Simulation summary

substitutional Ga on an Si site near the amorphous SiO2/amorphous InGaZnO4 interface, at a depth of 5.7 Å in amorphous SiO2 from interface 2, 4-fold coordinated by O / HSE (remark: one site in one model; involves a charge at which the stack's own anions bond to each other; this method missed its lab check) / transition level above valence band of amorphous InGaZnO4 (+1/-1) 1.19 eV / transition level below conduction band of amorphous InGaZnO4 (+1/-1) 1.43 eV / transition level above valence band of amorphous SiO2 (+1/-1) 1.97 eV / transition level below conduction band of amorphous SiO2 (+1/-1) 5.50 eV